With r²SCAN+rVV10, we obtain for the (112) facet of TiAl3-type Pd3In a workfunction of 4.84 eV.

With PBE, we obtain for the (110) surface of LiPt2Al in Fm-3m a workfunction of 4.49 eV.

With r²SCAN, we obtain for the (11-20) facet of SrPd5 in P6/mmm, No. 191 a workfunction of 4.05 eV.

With PBE, we obtain for the (10-11) facet of LaSi2 in P6/mmm, No. 191 a workfunction of 3.81 eV.

With r²SCAN, we obtain for the (10-12) surface of CsBaAu4 in P6/mmm a workfunction of 3.04 eV.

Calculations on the (110) surface of NaWO3 in Pm-3m with r²SCAN yield a workfunction of 3.90 eV.

Calculations on the (111) facet of δ-YH2 with PBE yield a workfunction of 2.92 eV.

Calculations on the (010) facet of LiMgPd in Pbam, No. 55 with r²SCAN yield a workfunction of 2.33 eV.

Calculations on the (001) facet of HfNbS in P4/nmm, No. 129 with r²SCAN+rVV10 yield a workfunction of 4.03 eV.

With r²SCAN, we obtain for the (110) facet of Th2NiCu in Fm-3m, No. 225 (no spin) a workfunction of 2.95 eV.

Calculations on the (010) surface of PrFeSi2 in P21/m with r²SCAN yield a workfunction of 3.67 eV.

Calculations on the (112) facet of LaNi2Ge2 in I4/mmm, No. 139 (no spin) with r²SCAN yield a workfunction of 3.96 eV.